First-principles data

TlNa<sub>2</sub>As (010) surface (P2<sub>1</sub>/m, #11), 6.8-Å-thick slab by r²SCAN => surface energy 0.39 J/m²
PtY<sub>2</sub>Si (010) surface (Amm2, #38), 4.0-Å-thick slab by GGA-PBEsol => surface energy 1.39 J/m²
Ru<sub>5</sub>WSc<sub>4</sub> (101) surface (P4/mmm, #123), 12.3-Å-thick slab by GGA-PBEsol => surface energy 2.56 J/m²
Ni<sub>3</sub>La<sub>2</sub>Si<sub>2</sub> (001) surface (C2/m, #12), 11.9-Å-thick slab by r2SCAN+rVV10 => surface energy 1.65 J/m²